DFT results

formula & case & theory & remark & C_Q (e²qQ/h) of ¹⁷O [MHz] \\
\hline
underdense amorphous InGaZnO₄ of density 5.24 g/cm³ & O atom (bonded to 2 In and 2 Zn; to 2 In and 1 Zn without the defect; 3.40 Å from the defect) at interstitial H (charge +1; as a hydroxyl; nearest metals In at 2.8 Å, Zn at 2.9 Å, In at 3.0 Å, Zn at 3.0 Å and In at 3.1 Å) & HSE06 on r²SCAN geometries & such values missed their lab check; a learned potential made the glass; includes a lasting rearrangement of the glass & 1.52 \\